Computed values

| formula | symmetry | case | theory | result | lab value |
|---|---|---|---|---|---|
| Al$_{2}$InBN$_{4}$ | Cm, #8 | - | SevenNet-0 (machine-learned potential) | ΔH$_{f}$ -0.68 eV/atom | - |
| InAlN2 | P3m1 | - | PBEsol0 | computed smallest valence-to-conduction band gap at the same k-point 2.544 eV | Al0.5In0.5N (alloy, wurtzite, P63mc): optical gap 2.56 eV (film, sputtered on sapphire, degenerate n-type 10^20-10^21 cm-3, Burstein-Moss shifted) |
| InAlSb2 | P3m1 | - | DFT-LDA | computed energy band gap 0.18 eV | - |
| Cu$_{2}$Fe | Fm$\bar{3}$m, #225 | - | r2SCAN meta-GGA | ΔH$_{f}$ 0.66 eV/atom | - |
| Ni$_{2}$CoFe | R$\bar{3}$m, #166 | biaxially strained by -0.5% in the (0001) plane | EAM (force field) | total energy per atom referenced to zero strain 0.622 meV per atom; average in-plane normal stress (+ tensile, − compressive) -1.820 GPa | - |
| Sc$_{2}$GeTe$_{4}$ | R3m, #160 | +4.5% [1$\bar{1}$00]/[0001] shear strain | rev-vdW-DF2 | avg. NN distance r$_{NN}$ 2.841 Å; minimum distance from Ge to its nearest neighbors 2.783 Å; largest Ge–ligand distance in the first coordination shell 2.790 Å | - |
| In$_{3}$Ta$_{2}$ | P4/m, #83 | - | BLYP | N(E) within ~0.2 eV of E$_{F}$ 0.614 states/eV per atom | - |
| NaZnAs | P4/nmm | - | PET-OMAD-S (machine-learned potential) | cell volume per atom 20.0 Å³ per atom | - |